Computed values

ZrO$_{2}$ (P4$_{2}$/nmc, tetragonal), tetragonal cell, [110] tension, otherwise stress-free / r2SCAN (remark: past the first instability in r2SCAN) / E$_{strain}$ at tensile strain ε = 20% 487.8 meV per atom / E$_{strain}$ at tensile strain ε = 22.5% 601.9 meV per atom / E$_{strain}$ at tensile strain ε = 25% 725.2 meV per atom / E$_{strain}$ at tensile strain ε = 27.5% 857.1 meV per atom / E$_{strain}$ at tensile strain ε = 30% 996.7 meV per atom / E$_{strain}$ at tensile strain ε = 32.5% 1143.6 meV per atom
AlN (P6$_{3}$mc, hexagonal), ordered alloy with O substituting for 1 of 8 N atoms, wurtzite, charge-neutral Al$_{8}$N$_{7}$O supercell, space group P1, uniaxial tension along [0001], other stresses relaxed / r2SCAN (remark: the cell distorts with no load, and only one orientation of that was followed; a metastable form, as the cell has a lower one with no load) / E$_{strain}$ at tensile strain ε = 1% 1.1 meV per atom / E$_{strain}$ at tensile strain ε = 2.5% 6.9 meV per atom / E$_{strain}$ at tensile strain ε = 5% 27.8 meV per atom / E$_{strain}$ at tensile strain ε = 7.5% 61.7 meV per atom / E$_{strain}$ at tensile strain ε = 10% 107.1 meV per atom / E$_{strain}$ at tensile strain ε = 12.5% 161.0 meV per atom
HfSi$_{2}$ (Cmcm, orthorhombic), C49 phase (c < a < b setting), uniaxial tension along [100], lateral stresses relaxed / r2SCAN (remark: past the first instability in r2SCAN) / E$_{strain}$ at tensile strain ε = 12.5% 133.0 meV per atom / E$_{strain}$ at tensile strain ε = 15% 182.0 meV per atom / E$_{strain}$ at tensile strain ε = 17.5% 234.4 meV per atom / E$_{strain}$ at tensile strain ε = 20% 289.0 meV per atom / E$_{strain}$ at tensile strain ε = 22.5% 344.0 meV per atom / E$_{strain}$ at tensile strain ε = 23.8% 371.0 meV per atom
GaSb (F-43m), in hydrostatic tension / r2SCAN / elastic strain energy per atom at an average linear strain of 12% 404.3 meV per atom / elastic strain energy per atom at an average linear strain of 14% 514.5 meV per atom / elastic strain energy per atom at an average linear strain of 16% 629.1 meV per atom / elastic strain energy per atom at an average linear strain of 18% 746.1 meV per atom
MoSi$_{2}$ (P6$_{2}$22, hexagonal), C40 structure, uniaxial tension along [10-10], all other stress components relaxed / r2SCAN (remark: treated as a metal, though r2SCAN gives it a small gap) / E$_{strain}$ at tensile strain ε = 13.9% 195.2 meV per atom / E$_{strain}$ at tensile strain ε = 15% 216.8 meV per atom / E$_{strain}$ at tensile strain ε = 16.2% 241.4 meV per atom / E$_{strain}$ at tensile strain ε = 17.5% 264.9 meV per atom
BaF2 (Fm-3m), fluorite-type structure, in shear on (001) along [110], other stresses relaxed / r2SCAN / energy increase ΔE relative to the unsheared crystal at 21% shear strain 66.9 meV per atom
Ni$_{3}$Sn$_{4}$ (C2/m, monoclinic), Ni3Sn4-type structure, axes b < c < a, β = 105°, in shear on (010) along [001], other stresses relaxed / r2SCAN / energy increase ΔE relative to the unsheared crystal at 21% shear strain 121.8 meV per atom / energy increase ΔE relative to the unsheared crystal at 22.8% shear strain 137.4 meV per atom / energy increase ΔE relative to the unsheared crystal at 24.5% shear strain 151.5 meV per atom